First-principles data

## ZnInGaO4 [R3m], interstitial B, ordered model, charge +3, no free-carrier scattering, 1e20 defects/cm³
PBEsol (partly with r2SCAN force constants) + T-matrix and Boltzmann transport results
remark: the same calculation in r2SCAN missed its lab check on dopants that give free carriers; the defect's scattering is probably a little low; the real, disordered material conducts heat much less well
defect contribution to the mean phonon scattering rate at 0.5 THz: 0.33 ns⁻¹
defect contribution to the mean phonon scattering rate at 1 THz: 8.6 ns⁻¹
defect contribution to the mean phonon scattering rate at 1.5 THz: 100 ns⁻¹
defect contribution to the mean phonon scattering rate at 2 THz: 200 ns⁻¹
defect contribution to the mean phonon scattering rate at 3 THz: 120 ns⁻¹
defect contribution to the mean phonon scattering rate at 4 THz: 120 ns⁻¹

## GaN, Ga-site Bi, q = +2, n_def = 1 × 10²⁰ cm⁻³, no scattering by free carriers
PBEsol (partly with r2SCAN force constants) + T-matrix and Boltzmann transport results
remark: the same calculation in r2SCAN missed its lab check on dopants that give free carriers; the defect's scattering is probably a little low; from a small supercell, whose images affect the defect strongly
defect contribution to the mean phonon scattering rate at 1 THz: 0.29 ns⁻¹
defect contribution to the mean phonon scattering rate at 1.5 THz: 2.1 ns⁻¹
defect contribution to the mean phonon scattering rate at 2 THz: 13 ns⁻¹
defect contribution to the mean phonon scattering rate at 3 THz: 210 ns⁻¹
defect contribution to the mean phonon scattering rate at 4 THz: 56 ns⁻¹
defect contribution to the mean phonon scattering rate at 6 THz: 49 ns⁻¹

## ZnTe [F-43m], interstitial H, charge -1, no free-carrier scattering, 1e20 defects/cm³
r2SCAN + T-matrix and Boltzmann transport results
remark: this method missed its lab check on dopants that give free carriers; the defect's scattering is probably a little low; rough, as an atom is too loosely held to be harmonic
defect contribution to the mean phonon scattering rate at 0.5 THz: 1.2 ns⁻¹
defect contribution to the mean phonon scattering rate at 1 THz: 37 ns⁻¹
defect contribution to the mean phonon scattering rate at 1.5 THz: 50 ns⁻¹
defect contribution to the mean phonon scattering rate at 2 THz: 59 ns⁻¹

## zinc-blende InP [F-43m], interstitial C, neutral, 2 unpaired electrons, 1e20 defects/cm³
PBEsol (partly with r2SCAN force constants) + T-matrix and Boltzmann transport results
remark: the same calculation in r2SCAN missed its lab check; leaves out scattering by the defect's spin or reorientation
defect contribution to the mean phonon scattering rate at 0.5 THz: 0.13 ns⁻¹
defect contribution to the mean phonon scattering rate at 1 THz: 4.8 ns⁻¹
defect contribution to the mean phonon scattering rate at 1.5 THz: 71 ns⁻¹
defect contribution to the mean phonon scattering rate at 2 THz: 43 ns⁻¹
defect contribution to the mean phonon scattering rate at 3 THz: 54 ns⁻¹

## InAs, As-site H, uncharged, H shifted off its lattice site, akin to an interstitial next to a vacancy, 1E20 defects per cm³
HSE06 (partly with r2SCAN force constants) + T-matrix and Boltzmann transport results
remark: the same calculation in r2SCAN missed its lab check; from a small supercell, whose images affect the defect strongly
defect contribution to the mean phonon scattering rate at 0.5 THz: 0.38 ns⁻¹
defect contribution to the mean phonon scattering rate at 1 THz: 16 ns⁻¹
defect contribution to the mean phonon scattering rate at 1.5 THz: 63 ns⁻¹
defect contribution to the mean phonon scattering rate at 2 THz: 75 ns⁻¹

## GaAs, Ga-site Ni, neutral charge state, spin moment 3 μB, defect density 1×10²⁰ cm⁻³
PBEsol (partly with r2SCAN force constants) + T-matrix and Boltzmann transport results
remark: the same calculation in r2SCAN missed its lab check; leaves out scattering by the defect's spin or reorientation; from a small supercell, whose images affect the defect strongly; sensitive to a small gap between the defect's levels
defect contribution to the mean phonon scattering rate at 0.5 THz: 0.041 ns⁻¹
defect contribution to the mean phonon scattering rate at 1 THz: 0.79 ns⁻¹
defect contribution to the mean phonon scattering rate at 1.5 THz: 5.0 ns⁻¹
defect contribution to the mean phonon scattering rate at 2 THz: 19 ns⁻¹
defect contribution to the mean phonon scattering rate at 3 THz: 31 ns⁻¹
defect contribution to the mean phonon scattering rate at 4 THz: 5.5 ns⁻¹

## Ge, substitutional Nb, neutral charge state, 1 unpaired electron, off-site Nb, resembling a vacancy–interstitial pair, defect concentration 1 × 10²⁰ cm⁻³
HSE06 (partly with r2SCAN force constants) + T-matrix and Boltzmann transport results
remark: the same calculation in r2SCAN missed its lab check; leaves out scattering by the defect's spin or reorientation; rough, as its electronic state depends on the k-points
defect contribution to the mean phonon scattering rate at 0.5 THz: 0.086 ns⁻¹
defect contribution to the mean phonon scattering rate at 1 THz: 1.6 ns⁻¹
defect contribution to the mean phonon scattering rate at 1.5 THz: 18 ns⁻¹
defect contribution to the mean phonon scattering rate at 2 THz: 90 ns⁻¹
defect contribution to the mean phonon scattering rate at 3 THz: 140 ns⁻¹
defect contribution to the mean phonon scattering rate at 4 THz: 140 ns⁻¹

## cubic In₂O₃, In-site Ca, In site with C2 symmetry, charge state +1, free-carrier scattering neglected, defect concentration 1 × 10²⁰ cm⁻³
r2SCAN + T-matrix and Boltzmann transport results
remark: this method missed its lab check on dopants that give free carriers; the defect's scattering is probably a little low
defect contribution to the mean phonon scattering rate at 0.5 THz: 0.10 ns⁻¹
defect contribution to the mean phonon scattering rate at 1 THz: 1.6 ns⁻¹
defect contribution to the mean phonon scattering rate at 1.5 THz: 9.4 ns⁻¹
defect contribution to the mean phonon scattering rate at 2 THz: 34 ns⁻¹
defect contribution to the mean phonon scattering rate at 3 THz: 59 ns⁻¹
defect contribution to the mean phonon scattering rate at 4 THz: 71 ns⁻¹

## c-BN, B-site Zr, charge 0, 1 unpaired e⁻, defect conc. 1E20/cm³
HSE06 (partly with r2SCAN force constants) + T-matrix and Boltzmann transport results
remark: the same calculation in r2SCAN missed its lab check; leaves out scattering by the defect's spin or reorientation; from a small supercell, whose images affect the defect strongly; the force constants are rough
defect contribution to the mean phonon scattering rate at 3 THz: 32 ns⁻¹
defect contribution to the mean phonon scattering rate at 4 THz: 470 ns⁻¹
defect contribution to the mean phonon scattering rate at 6 THz: 78 ns⁻¹
defect contribution to the mean phonon scattering rate at 8 THz: 59 ns⁻¹
defect contribution to the mean phonon scattering rate at 12 THz: 130 ns⁻¹
defect contribution to the mean phonon scattering rate at 16 THz: 150 ns⁻¹

## baddeleyite-type HfO₂, O-site Se, 1 × 10²⁰ cm⁻³ of neutral defects on threefold O sites, Se in a relaxed off-centre position
r2SCAN + T-matrix and Boltzmann transport results
remark: this method missed its lab check; the host's anharmonic force constants fit less well than usual
defect contribution to the mean phonon scattering rate at 1.5 THz: 4.1 ns⁻¹
defect contribution to the mean phonon scattering rate at 2 THz: 19 ns⁻¹
defect contribution to the mean phonon scattering rate at 3 THz: 79 ns⁻¹
defect contribution to the mean phonon scattering rate at 4 THz: 79 ns⁻¹
defect contribution to the mean phonon scattering rate at 6 THz: 120 ns⁻¹
defect contribution to the mean phonon scattering rate at 8 THz: 130 ns⁻¹

## alpha-Ga2O3 [R-3c], C on O's site, charge -1, 1 unpaired electron, no free-carrier scattering, 1e20 defects/cm³
r2SCAN + T-matrix and Boltzmann transport results
remark: this method missed its lab check on dopants that give free carriers; the defect's scattering is probably a little low; leaves out scattering by the defect's spin or reorientation; the change in the bonds probably reaches beyond the atoms calculated
defect contribution to the mean phonon scattering rate at 1.5 THz: 0.50 ns⁻¹
defect contribution to the mean phonon scattering rate at 2 THz: 1.8 ns⁻¹
defect contribution to the mean phonon scattering rate at 3 THz: 30 ns⁻¹
defect contribution to the mean phonon scattering rate at 4 THz: 61 ns⁻¹
defect contribution to the mean phonon scattering rate at 6 THz: 32 ns⁻¹
defect contribution to the mean phonon scattering rate at 8 THz: 77 ns⁻¹

## β-Si₃N₄, N-site H, Wyckoff 2c N site on the threefold axis, charge state -2, H displaced off the site like an interstitial next to a vacancy, without free-carrier scattering, defect density 1×10^20 cm^-3
PBEsol (partly with r2SCAN force constants) + T-matrix and Boltzmann transport results
remark: the same calculation in r2SCAN missed its lab check on dopants that give free carriers; the defect's scattering is probably a little low; this method makes the pure crystal's conductivity far too high; rough, as an atom is too loosely held to be harmonic
defect contribution to the mean phonon scattering rate at 2 THz: 1.9 ns⁻¹
defect contribution to the mean phonon scattering rate at 3 THz: 11 ns⁻¹
defect contribution to the mean phonon scattering rate at 4 THz: 29 ns⁻¹
defect contribution to the mean phonon scattering rate at 6 THz: 130 ns⁻¹
defect contribution to the mean phonon scattering rate at 8 THz: 130 ns⁻¹
defect contribution to the mean phonon scattering rate at 12 THz: 150 ns⁻¹

## ZnO, interstitial Na atom, q = +1, n_def = 1 × 10²⁰ cm⁻³, no scattering by free carriers
PBEsol (partly with r2SCAN force constants) + T-matrix and Boltzmann transport results
remark: the same calculation in r2SCAN missed its lab check on dopants that give free carriers; the defect's scattering is probably a little low
defect contribution to the mean phonon scattering rate at 1.5 THz: 3.0 ns⁻¹
defect contribution to the mean phonon scattering rate at 2 THz: 14 ns⁻¹
defect contribution to the mean phonon scattering rate at 3 THz: 61 ns⁻¹
defect contribution to the mean phonon scattering rate at 4 THz: 85 ns⁻¹

## tetragonal rutile SnO₂, O-site C, q = -1, S = 1/2, n_def = 1 × 10²⁰ cm⁻³, no scattering by free electrons or holes
PBEsol (partly with r2SCAN force constants) + T-matrix and Boltzmann transport results
remark: the same calculation in r2SCAN missed its lab check on dopants that give free carriers; the defect's scattering is probably a little low; leaves out scattering by the defect's spin or reorientation
defect contribution to the mean phonon scattering rate at 1.5 THz: 0.36 ns⁻¹
defect contribution to the mean phonon scattering rate at 2 THz: 1.3 ns⁻¹
defect contribution to the mean phonon scattering rate at 3 THz: 26 ns⁻¹
defect contribution to the mean phonon scattering rate at 4 THz: 25 ns⁻¹
defect contribution to the mean phonon scattering rate at 6 THz: 43 ns⁻¹
defect contribution to the mean phonon scattering rate at 8 THz: 42 ns⁻¹

## 4H-SiC [P63mc], interstitial As, 4H polytype, neutral, 1 unpaired electron, 1e20 defects/cm³
HSE06 (partly with r2SCAN force constants) + T-matrix and Boltzmann transport results
remark: the same calculation in r2SCAN missed its lab check; leaves out scattering by the defect's spin or reorientation; from a small supercell, whose images affect the defect strongly
defect contribution to the mean phonon scattering rate at 2 THz: 1.3 ns⁻¹
defect contribution to the mean phonon scattering rate at 3 THz: 9.6 ns⁻¹
defect contribution to the mean phonon scattering rate at 4 THz: 79 ns⁻¹
defect contribution to the mean phonon scattering rate at 6 THz: 360 ns⁻¹
defect contribution to the mean phonon scattering rate at 8 THz: 210 ns⁻¹
defect contribution to the mean phonon scattering rate at 12 THz: 150 ns⁻¹

## InN, vacant N lattice site, q = +1, n_def = 1 × 10²⁰ cm⁻³, no scattering by free carriers
PBEsol (partly with r2SCAN force constants) + T-matrix and Boltzmann transport results
remark: the same calculation in r2SCAN missed its lab check on dopants that give free carriers; the defect's scattering is probably a little low; the host's gap nearly or wholly closes in this functional; a lower structure may have been missed; this charge state may not be the stable one
defect contribution to the mean phonon scattering rate at 0.5 THz: 0.055 ns⁻¹
defect contribution to the mean phonon scattering rate at 1 THz: 1.7 ns⁻¹
defect contribution to the mean phonon scattering rate at 1.5 THz: 110 ns⁻¹
defect contribution to the mean phonon scattering rate at 2 THz: 64 ns⁻¹
defect contribution to the mean phonon scattering rate at 3 THz: 57 ns⁻¹
defect contribution to the mean phonon scattering rate at 4 THz: 59 ns⁻¹

## zinc-blende GeSi, Ge-site Er, ordered structure, charge state +1, off-center Er, free-carrier scattering neglected, defect concentration 1 × 10²⁰ cm⁻³
r2SCAN + T-matrix and Boltzmann transport results
remark: this method missed its lab check on dopants that give free carriers; the real, disordered material conducts heat much less well; sensitive to a small gap between the defect's levels
defect contribution to the mean phonon scattering rate at 0.5 THz: 0.096 ns⁻¹
defect contribution to the mean phonon scattering rate at 1 THz: 2.8 ns⁻¹
defect contribution to the mean phonon scattering rate at 1.5 THz: 160 ns⁻¹
defect contribution to the mean phonon scattering rate at 2 THz: 82 ns⁻¹
defect contribution to the mean phonon scattering rate at 3 THz: 130 ns⁻¹
defect contribution to the mean phonon scattering rate at 4 THz: 110 ns⁻¹

## alpha-Al2O3 [R-3c], interstitial Fe, charge +3, 1 unpaired electron, no free-carrier scattering, 1e20 defects/cm³
PBEsol (partly with r2SCAN force constants) + T-matrix and Boltzmann transport results
remark: the same calculation in r2SCAN missed its lab check on dopants that give free carriers; the defect's scattering is probably a little low; leaves out scattering by the defect's spin or reorientation; sensitive to a small gap between the defect's levels
defect contribution to the mean phonon scattering rate at 2 THz: 3.2 ns⁻¹
defect contribution to the mean phonon scattering rate at 3 THz: 17 ns⁻¹
defect contribution to the mean phonon scattering rate at 4 THz: 58 ns⁻¹
defect contribution to the mean phonon scattering rate at 6 THz: 300 ns⁻¹
defect contribution to the mean phonon scattering rate at 8 THz: 220 ns⁻¹
defect contribution to the mean phonon scattering rate at 12 THz: 240 ns⁻¹

## GaP, interstitial Al atom, q = +1, n_def = 1 × 10²⁰ cm⁻³, no scattering by free carriers
HSE06 (partly with r2SCAN force constants) + T-matrix and Boltzmann transport results
remark: the same calculation in r2SCAN missed its lab check on dopants that give free carriers; the defect's scattering is probably a little low
defect contribution to the mean phonon scattering rate at 0.5 THz: 0.019 ns⁻¹
defect contribution to the mean phonon scattering rate at 1 THz: 0.43 ns⁻¹
defect contribution to the mean phonon scattering rate at 1.5 THz: 5.4 ns⁻¹
defect contribution to the mean phonon scattering rate at 2 THz: 160 ns⁻¹
defect contribution to the mean phonon scattering rate at 3 THz: 94 ns⁻¹